Simulation summary

Compound	Symmetry	System	Method	Remark	Minimum Li–N interatomic distance in charge state -1 [Å]	Displacement of Li from the lattice site in charge state -1 [Å]	Minimum Li–N interatomic distance in charge state -2 [Å]	Displacement of Li from the lattice site in charge state -2 [Å]	Minimum Li–N interatomic distance in charge state -3 [Å]	Displacement of Li from the lattice site in charge state -3 [Å]
orthorhombic Si₂CN₄	Aea2	Li_C	DD-RSH-CAM	this charge state isn't settled	1.79	1.22	1.80	0.99	1.88	0.87